DFT results

Formula & Case & Functional & Remark & Core-level Ru 3d5/2 binding-energy shift (relative to Ru bonded to 10 C in gaseous Ru(C6H6)(chd), after adding the adsorbate-free surface's work function) [eV] & Initial-state part of the Ru 3d5/2 shift (relative to Ru bonded to 10 C in gaseous Ru(C6H6)(chd), after adding the adsorbate-free surface's work function) [eV] & Final-state (screening) part of the Ru 3d5/2 shift (relative to Ru bonded to 10 C in gaseous Ru(C6H6)(chd), after adding the adsorbate-free surface's work function) [eV] \\
\hline
clean RuAl(110) surface & Ru atom (bonded to 6 C, and to Al of the surface) of intact adsorbed (benzene)(1,3-cyclohexadiene)ruthenium, θ = 1.00 nm⁻² & r2SCAN ΔSCF on r2SCAN+rVV10 geometries & not checked against measurements; partly dissociated, with a bond stretched by over 18%; at best metastable, as a reacted form is lower; less sure for a transition metal in a compound & -0.50 & 1.97 & -2.47 \\